{"formula": "β-Ga₂O₃:Te (C2/m) with [Te] = 1.6×10²¹ cm⁻³ (4.17% of the Ga sites)", "case": "periodically repeated neutral dopants, site with 6 O neighbors and point symmetry m, r2SCAN lattice constants of the pristine host, no SOC", "xc": "TASK on r2SCAN geometries", "remark": "not checked against measurements; another form is close in energy, and other methods may prefer it", "theoretical mean energy of the minority-spin Te s level in the gap (above the valence band edge) [eV]": 1.46, "theoretical bottom of the minority-spin Te s level in the gap (above the valence band edge) [eV]": 1.29, "theoretical top of the minority-spin Te s level in the gap (above the valence band edge) [eV]": 1.54, "filling of the minority-spin Te s level in the gap [%]": 100, "share on Te of the minority-spin Te s level in the gap [%]": 26}